YGa2/β-Ga2O3(010) stack by r2SCAN with HSE06 band edges (remark: this method failed its lab check) -> electron barrier 0.04 eV, hole barrier 4.15 eV
CoSi/Si(110) stack, with Sn segregation by r2SCAN with HSE06 band edges (remark: this method failed its lab check) -> electron barrier 0.58 eV, hole barrier 0.54 eV
MgRh/6H-SiC(0001) stack by r2SCAN with HSE06 band edges (remark: this method failed its lab check) -> electron barrier 1.28 eV, hole barrier 1.63 eV
type-B NiSi2(111)/Si(111) contact with Mo dopant on the interfacial Ni site, 1.95×10¹⁴ per cm² by r2SCAN (remark: another sort of site lies lower; a nearly equal site gives another shift; a lone dopant may differ; an idealized interface; this method failed its lab check) -> electron barrier 0.20 eV, hole barrier 0.58 eV
TaMoN(001)/MgTe2O5(110) by r2SCAN+rVV10 with HSE06 band edges (remark: this method failed a lab check: a barrier's change between two metals on one substrate) -> electron barrier 1.35 eV, hole barrier 1.92 eV
WN/CdS(0001) stack by r2SCAN with HSE06 band edges (remark: this method failed its lab check) -> electron barrier 0.75 eV, hole barrier 1.42 eV
Ir(111)/GaS(0001) by r2SCAN+rVV10 with HSE06 band edges (remark: this method failed a lab check: a barrier's change between two metals on one substrate) -> electron barrier 0.69 eV, hole barrier 1.59 eV
NiSi/CdSe(000-1) stack by r2SCAN with HSE06 band edges (remark: this method failed a lab check: a barrier's change between two contacts on one III–V crystal; this method failed a lab check: a barrier's change between two nitrides or other such compounds on Si or Ge) -> electron barrier 0.20 eV, hole barrier 1.22 eV
Nb3Rh/Si(110) stack by r2SCAN with HSE06 band edges (remark: this method failed its lab check) -> electron barrier 0.46 eV, hole barrier 0.66 eV
Ta2Co/4H-SiC(0001) stack by r2SCAN with HSE06 band edges (remark: this method failed its lab check) -> electron barrier 1.82 eV, hole barrier 1.32 eV
Fe3N/β-Ga2O3(001) stack by r2SCAN with HSE06 band edges (remark: this method failed its lab check) -> electron barrier 0.64 eV, hole barrier 3.54 eV
NiSi2(110)/TiPtGe(110) by r2SCAN+rVV10 with HSE06 band edges (remark: this method failed a lab check: a barrier's change between two metals on one substrate) -> electron barrier 0.86 eV, hole barrier 0.64 eV
TiS/AlGaN2(10-10) stack by r2SCAN with HSE06 band edges (remark: this method failed its lab check) -> electron barrier 1.39 eV, hole barrier 2.79 eV
Pt5Se4(001)/MgF2(110) by r2SCAN+rVV10 with HSE06 band edges (remark: this method failed a lab check: a barrier's change between two metals on one substrate) -> electron barrier 2.92 eV, hole barrier 6.72 eV
VN on Cd2SeTe(001) by r2SCAN with HSE06 band edges (remark: this method failed a lab check: a barrier's change between two contacts on one III–V crystal; this method failed a lab check: a barrier's change between two nitrides or other such compounds on Si or Ge) -> electron barrier -0.17 eV, hole barrier 1.27 eV
TaN/InGaP2(001) stack by r2SCAN with HSE06 band edges (remark: this method failed a lab check: a barrier's change between two contacts on one III–V crystal; this method failed a lab check: a barrier's change between two nitrides or other such compounds on Si or Ge) -> electron barrier 0.89 eV, hole barrier 0.85 eV
Hf3Si2/Si(100) stack, with As segregation by r2SCAN with HSE06 band edges (remark: this method failed its lab check) -> electron barrier 0.24 eV, hole barrier 0.88 eV
YSi/Si(110) stack, with Se segregation by r2SCAN with HSE06 band edges (remark: this method failed its lab check) -> electron barrier 0.58 eV, hole barrier 0.54 eV
YIr on 3C-SiC(001) by r2SCAN with HSE06 band edges (remark: this method failed its lab check) -> electron barrier 0.43 eV, hole barrier 1.79 eV
TiC(111)/4H-SiC(0001) interface with interstitial fluorine, 3.05×10¹⁴ per cm² by HSE06 (remark: the cell has a built-in field; a lone dopant may differ; an idealized interface; the same calculation in r2SCAN failed its lab check on Si and Ge) -> electron barrier 0.86 eV, hole barrier 2.28 eV
IrO2(110) contact to ML MoSe2 by r2SCAN+rVV10 with HSE06 band edges (remark: this method failed a lab check: a barrier's change between two contacts, against spectra) -> electron barrier 1.474 eV, hole barrier 0.331 eV
TaNi3(010)/rhombohedral InSe(0001) by r2SCAN+rVV10 with HSE06 band edges (remark: this method failed a lab check: a barrier's change between two metals on one substrate) -> electron barrier 0.36 eV, hole barrier 0.76 eV
V2GaC(0001)/Al4C3(0001) by r2SCAN+rVV10 with HSE06 band edges (remark: this method failed a lab check: a barrier's change between two metals on one substrate) -> electron barrier 0.14 eV, hole barrier 2.00 eV
Mo3Si on Ge(111) by r2SCAN with HSE06 band edges -> electron barrier 0.67 eV, hole barrier -0.02 eV